DFT results

PBEsol ΔSCF on r2SCAN+rVV10 geometries predicts that an O atom (in C5MoO5; bonded to C; O-C 1.13 Å) of reacted Mo(CO)6 (split into C5MoO5 (on Ir and O) and CO (on Ir)) on Ir(111)-(2×2) with 0.25 ML of O in fcc sites (surface concentration Γ = 0.98 nm⁻²) (remark: its lab check passed, but had no case like this; other products may be lower; a charge-transfer final state, so the main line may lie higher) has an O 1s BE (vs. E$_{F}$, one-point calibration to experiment) of 532.70 eV.
PBEsol ΔSCF on HSE06 geometries predicts that an O atom (bonded to 1 H at 0.97 Å and 1 Si at 1.65 Å with an angle of 112°; bonded to the added H; 3.1 Å into the amorphous SiO2 from the interface at the Si face (0001) of 4H-SiC) at interstitial H (charge +1; 3.8 Å into the amorphous SiO2 from the interface at the Si face (0001) of 4H-SiC) in a stack of SiO$_{2}$ on the (0001) and (000-1) surfaces of 4H-SiC (remark: atoms' shifts narrowly missed their lab check; one small model of the interface; a bond of the stack has broken) has an O 1s binding energy shift with respect to the same atom without the defect of 1.91 eV, an initial-state part of the defect-induced O 1s BE shift (same atom, with vs. without the defect) of 2.00 eV and a core-hole screening contribution to the O 1s shift with respect to the same atom in the absence of the defect of -0.09 eV.